Computed values

lanthanum iridium sulfide LaIrS3 (space group Pnma)
functional: r²SCAN
crystal density: 7.21 g/cm3
signed distance to the hull of all other phases (positive above): 11 meV per atom
cohesive energy of the solid: 5.48 eV per atom

Ba4CuN3 (space group P21/c)
functional: r²SCAN+rVV10
crystal density: 5.55 g/cm3
signed distance to the hull of all other phases (positive above): 57 meV per atom
cohesive energy of the solid: 3.99 eV per atom

palladium silver silicide Pd5Ag2Si3 (space group Pmc21)
functional: r²SCAN
crystal density: 9.30 g/cm3
signed distance to the hull of all other phases (positive above): 52 meV per atom
cohesive energy of the solid: 4.48 eV per atom
DOS(E_F): 0.17 per eV per atom

MgCr(CO3)2 (space group I4/mcm)
functional: r²SCAN+U+rVV10
crystal density: 2.99 g/cm3
signed distance to the hull of all other phases (positive above): 227 meV per atom